DFT results

ZnPbSTe (space group No. 123) by WC => density of states within about 0.2 eV of the Fermi level 0.370 states/eV per atom, mean Fermi velocity 5.318 10⁵ m/s